At the r2SCAN+D3(BJ) level, WSnS4 (P-3m1, no. 164) shows a D_calc of 5.921 g/cm3, an average nearest-neighbour interatomic distance of 2.494 Å, a cell length a of 3.366 Å, a lattice parameter c of 24.63 Å and a ⟨dNN⟩ (Sn site, 6-fold coordination) of 2.535 Å.